ordered Cd₀.₅Zn₀.₅Te in R3m / r2SCAN+rVV10 / calculated energy band gap 1.2 eV
2H-CuCoO₂, ISPIN = 1 / r2SCAN+U / calculated energy band gap 1.3 eV
WO3 in P6mm / r2SCAN / calculated energy band gap 2.8 eV [expt.: WO3 (monoclinic, P21/c): band gap 2.8 eV]
MgH₂SO₄F₂ in Pnma / HSE06+D3 / calculated energy band gap 8.3 eV